Mn2Rh5GeB2 (P4/mbm) was studied in r²SCAN, where its principal EFG component V_zz at the Mn site equals -1.98 ×10²¹ V/m², its Mn quadrupolar asymmetry parameter η_Q equals 0.68, its magnitude of the Mn quadrupole coupling constant equals 15.8 MHz, its frequency of the uppermost Mn NQR line equals 4.40 MHz, its principal EFG component V_zz at the Ge site equals 9.31 ×10²¹ V/m² and its Ge quadrupolar asymmetry parameter η_Q equals 0.00.
YZr2Cu (P4mm) was studied in r²SCAN, where its principal EFG component V_zz at the Y site equals -7.44 ×10²¹ V/m², its Y quadrupolar asymmetry parameter η_Q equals 0.00, its principal EFG component V_zz at the Cu site equals -2.20 ×10²¹ V/m², its Cu quadrupolar asymmetry parameter η_Q equals 0.00, its magnitude of the Cu quadrupole coupling constant equals 11.7 MHz and its frequency of the uppermost Cu NQR line equals 5.85 MHz.
Within r²SCAN, Y2TaIr4Ge3 (P-4m2) is found to have a principal EFG component V_zz at the Y site of 2.02 ×10²¹ V/m², an Y quadrupolar asymmetry parameter η_Q of 0.93, a principal EFG component V_zz at the Ta site of 2.45 ×10²¹ V/m², a Ta quadrupolar asymmetry parameter η_Q of 0.00, a magnitude of the Ta quadrupole coupling constant of 187 MHz and a frequency of the uppermost Ta NQR line of 40.2 MHz.
Within r²SCAN, V9Mn2 (C2/m) is found to have a principal EFG component V_zz at the Mn site of -0.90 ×10²¹ V/m², a Mn quadrupolar asymmetry parameter η_Q of 0.40, a magnitude of the Mn quadrupole coupling constant of 7.20 MHz and a frequency of the uppermost Mn NQR line of 2.10 MHz.
Within r²SCAN, AgCu2TiS4 (I-42m) is found to have a principal EFG component V_zz at the Ag site of 1.31 ×10²¹ V/m², an Ag quadrupolar asymmetry parameter η_Q of 0.00, a principal EFG component V_zz at the Cu site of 0.70 ×10²¹ V/m², a Cu quadrupolar asymmetry parameter η_Q of 0.00, a magnitude of the Cu quadrupole coupling constant of 3.71 MHz and a frequency of the uppermost Cu NQR line of 1.85 MHz.
LiSr2ScSi2 (Ibam) was studied in r²SCAN, where its principal EFG component V_zz at the Li site equals -0.091 ×10²¹ V/m², its Li quadrupolar asymmetry parameter η_Q equals 0.80, its magnitude of the Li quadrupole coupling constant equals 0.088 MHz, its frequency of the uppermost Li NQR line equals 0.048 MHz, its principal EFG component V_zz at the Sr site equals 1.73 ×10²¹ V/m² and its Sr quadrupolar asymmetry parameter η_Q equals 0.11.
Within r²SCAN+rVV10, ordered CsSe0.5S0.5 (P21/c) is found to have a principal EFG component V_zz at the Se site of 64.8 ×10²¹ V/m², a Se quadrupolar asymmetry parameter η_Q of 0.07, a principal EFG component V_zz at the S site of 23.6 ×10²¹ V/m², a S quadrupolar asymmetry parameter η_Q of 0.07, a magnitude of the S quadrupole coupling constant of 39.5 MHz and a frequency of the uppermost S NQR line of 19.8 MHz.
Within r²SCAN, Sc3CrPd12 (P4/mmm) is found to have a principal EFG component V_zz at the Cr site of -0.55 ×10²¹ V/m², a Cr quadrupolar asymmetry parameter η_Q of 0.00, a magnitude of the Cr quadrupole coupling constant of 2.00 MHz and a frequency of the uppermost Cr NQR line of 0.999 MHz.
Within r²SCAN, MgRh2Bi (I4/mmm) is found to have a principal EFG component V_zz at the Bi site of -6.38 ×10²¹ V/m², a Bi quadrupolar asymmetry parameter η_Q of 0.00, a magnitude of the Bi quadrupole coupling constant of 65.1 MHz and a frequency of the uppermost Bi NQR line of 10.9 MHz.
TaNb2Se4 (C2/m) was studied in r²SCAN, where its principal EFG component V_zz at the Ta site equals -7.62 ×10²¹ V/m², its Ta quadrupolar asymmetry parameter η_Q equals 0.47, its magnitude of the Ta quadrupole coupling constant equals 584 MHz, its frequency of the uppermost Ta NQR line equals 122 MHz, its principal EFG component V_zz at the Nb site equals 1.40 ×10²¹ V/m² and its Nb quadrupolar asymmetry parameter η_Q equals 0.85.
Within r²SCAN, Sr3Ga3Ge2SbO14 (P321) is found to have a principal EFG component V_zz at the Sr site of 4.11 ×10²¹ V/m², a Sr quadrupolar asymmetry parameter η_Q of 0.45, a magnitude of the Sr quadrupole coupling constant of 30.3 MHz, a frequency of the uppermost Sr NQR line of 4.96 MHz, a principal EFG component V_zz at the Ga site of -6.43 ×10²¹ V/m² and a Ga quadrupolar asymmetry parameter η_Q of 0.13.
Within r²SCAN+U, CsNa2MnO4 (I-42m) is found to have a principal EFG component V_zz at the Cs site of -2.98 ×10²¹ V/m², a Cs quadrupolar asymmetry parameter η_Q of 0.00, a magnitude of the Cs quadrupole coupling constant of 0.247 MHz, a frequency of the uppermost Cs NQR line of 0.053 MHz, a principal EFG component V_zz at the Na site of 1.49 ×10²¹ V/m² and a Na quadrupolar asymmetry parameter η_Q of 0.00.